{"compound": "CoWP", "space_group": "Pnma", "system": "+1% uniaxial strain along [010]", "method": "r²SCAN", "density of states within about 0.4 eV of the Fermi energy [states/eV per atom]": 0.545, "ΔE vs. the undeformed cell [meV per atom]": 0.911, "uniaxial stress (tension positive) [GPa]": 2.538}
{"compound": "WMo3Te8", "space_group": "Pm", "system": "+3% biaxial strain in the (001) plane", "method": "r²SCAN", "density of states within about 0.4 eV of the Fermi energy [states/eV per atom]": 0.340}